Calculated properties

formula	symmetry	case	functional	result
MgZnS2	Pnma	(010) surface, 5.5 Å film	HSE06 hybrid DFT	calculated energy gap 3.07 eV
Nb3CN2	P21	-	vdW-DF-cx	density of states within about 0.4 eV of the Fermi energy 0.352 states/eV per atom